r2SCAN run on monoclinic Sn3BrF5 (space group P21/c, #14), 119Sn Mössbauer effect finished: average isomer shift relative to CaSnO3 or SnO2 = 3.76 mm/s
r2SCAN run on monoclinic Co2Sn3 intermetallic (space group C2/c, #15), 119Sn Mössbauer effect finished: average isomer shift relative to CaSnO3 or SnO2 = 2.06 mm/s
r2SCAN run on Pd4Sn3 (space group I4/mmm), 119Sn Mössbauer spectrum finished: average isomer shift relative to CaSnO3 or SnO2 = 1.96 mm/s
r2SCAN run on orthorhombic Sr2Au2Sn3 intermetallic (space group Cmcm, #63), 119Sn Mössbauer effect finished: average isomer shift relative to CaSnO3 or SnO2 = 1.99 mm/s